- Cu1 Ni1 Y1 in Pmma, orthorhombic, neutral yttrium vacancy, 24-atom supercell, referenced to the pure elements: PBEsol defect formation energy 4.09 eV